DFT results

Q: What does DFT-r2SCAN give for Mn at the Cu(111)/TaN(0001) coincidence interface with Ta-terminated WC-type TaN (most stable site, solute coverage 1 atom per 0.66 nm², 4:3 coincidence cell, 30° rotation, TaN strained -0.6% and -0.6%) (remark: an idealized interface, with no sites tried inside the TaN)?
A: The r<sub>min</sub>(Mn–Cu) measured from the solute is 2.52 Å, the Q<sub>Bader</sub>(Mn solute) is 0.69 e, the Hirshfeld-projected local moment on the Mn impurity atom is 3.85 Bohr magnetons and the manganese solute atomic volume from Voronoi analysis is 11.9 Å^3.

Q: What does DFT-r2SCAN give for Mn at the Σ5 (001) twist grain boundary in fcc Cu (most stable site, one solute atom per 0.64 nm²)?
A: The r<sub>min</sub>(Mn–Cu) measured from the solute is 2.64 Å, the Q<sub>Bader</sub>(Mn solute) is 0.75 e, the Hirshfeld-projected local moment on the Mn impurity atom is 4.08 Bohr magnetons and the manganese solute atomic volume from Voronoi analysis is 13.5 Å^3.

Task: estimate the DFT-r2SCAN result for Mn at the coincidence interface of Cu(111) with bcc Ta(110) (most stable site, one solute atom per 0.78 nm², matched at 14:10 surface cells, rotated by 10.2°, Ta strained by 3.1% and -2.7%) (remark: an idealized interface, with no sites tried inside the Ta).
Answer: r<sub>min</sub>(Mn–Cu) measured from the solute 2.52 Å, r<sub>min</sub>(Mn–Ta) measured from the solute 2.66 Å, Q<sub>Bader</sub>(Mn solute) 0.45 e, Hirshfeld-projected local moment on the Mn impurity atom 3.69 Bohr magnetons and manganese solute atomic volume from Voronoi analysis 13.6 Å^3

Task: estimate the DFT-r2SCAN result for Mn at the Cu(111)/Al-terminated wurtzite AlN(0001) coincidence interface (most stable site, solute coverage 1 atom per 0.72 nm², 13:9 coincidence cell, 13.9° rotation, AlN strained -2.2% and -2.2%) (remark: an idealized interface, with no sites tried inside the AlN).
Answer: r<sub>min</sub>(Mn–Cu) measured from the solute 2.53 Å, r<sub>min</sub>(Mn–Al) measured from the solute 2.81 Å, r<sub>min</sub>(Mn–N) measured from the solute 2.94 Å, Hirshfeld-projected local moment on the Mn impurity atom 3.86 Bohr magnetons and manganese solute atomic volume from Voronoi analysis 13.1 Å^3